Computed values

* monoclinic WO$_3$ (space group P2$_1$/c, No. 14), based on the r2SCAN crystal structure: HISS calculated bandgap energy 3.57 eV; vs experiment: band gap = 2.8 eV (n-type)